Computed values

| Compound | Space group | Theory | Elastic Debye temperature [K] |
|---|---|---|---|
| Ti$_{3}$NbC$_{4}$ | Pm$\bar{3}$m | MACE-MPA-0 (machine-learned potential) | 901.0 |
| Sc3GaAl4N8 | R-3m | PET-OMat-S (machine-learned potential) | 874.1 |
| Sc$_{4}$AlN$_{5}$ | C2/m | GGA-PBE | 882.5 |
| LuInGaAlO$_{6}$ | Cm | SevenNet-0 (machine-learned potential) | 422.8 |
| Cs$_{4}$Sn$_{3}$PbBr$_{12}$ | Im$\bar{3}$m | PET-OMat-S+D3(BJ) (machine-learned potential) | 141.7 |
| In2Ga3As4Sb | Cm | PET-OMat-S (machine-learned potential) | 260.6 |
| YScNb$_{2}$O$_{8}$ | P2 | MACE-MPA-0 (machine-learned potential) | 374.6 |
| Hg3Cd2SeTe4 | Cm | PET-OMat-S (machine-learned potential) | 146.3 |
| Ga$_{2}$Al$_{3}$As$_{5}$ | Cm | PET-OMat-S (machine-learned potential) | 354.9 |
| L10 PdAu | - | EAM (force field) | 206.7 |
| indium gallium aluminum antimonide InGaAl2Sb4 | Pm, monoclinic | GGA-PBEsol | 244.5 |
| TiSn$_{3}$S$_{4}$Se$_{4}$ | C2/m | PET-OMAD-S (machine-learned potential) | 245.1 |
| SrPbTi2O6 | Fm-3m | GGA-PBE | 557.0 |
| Mg$_{4}$SnSi$_{3}$N$_{8}$ | P3m1 | GGA-PBE | 648.8 |
| HfZrS$_{2}$O$_{2}$ | Cmmm | SevenNet-0 (machine-learned potential) | 375.6 |
| Ga$_{5}$PAs$_{2}$Sb$_{2}$ | Imm2 | GGA-PBE | 299.8 |
| Ti$_{3}$Zr$_{2}$N$_{5}$ | C2/m | PET-OMat-S (machine-learned potential) | 701.2 |
| RuRh | P4/mmm | PET-OMAD-S (machine-learned potential) | 552.5 |
| NaLiTaNbO$_{6}$ | R3 | MACE-MPA-0 (machine-learned potential) | 460.8 |
| Na4BrCl3 | Pm-3m | PBEsol+D3(BJ) | 296.1 |
| Sn$_{2}$SiGeO$_{8}$ | Immm | rigid-ion Morse (force field) | 663.1 |
| Na$_{4}$HF$_{3}$ | Pm$\bar{3}$m | rev-vdW-DF2 | 488.5 |
| Cd$_{8}$Te$_{3}$SSe$_{4}$ | R3m | PET-OMat-S (machine-learned potential) | 169.2 |
| Rb$_{2}$KTaO$_{8}$ | I$\bar{4}$2m | GGA-PBEsol | 229.2 |